Calculated properties

## ordered Hf0.2Ti0.8S2 (P-3m1), +3% biaxial strain in the (0001) plane, other dimensions held
rev-vdW-DF2 results
remark: doubtful: the gap is so narrow that the bands may be crossed or inverted
calculated E_gap: 0.11 eV

## YNi2Ga (P6_3/mmc), -4.5% biaxial strain in the (0001) plane, other dimensions held
BEEF-vdW results
calculated E_gap: 0.00 eV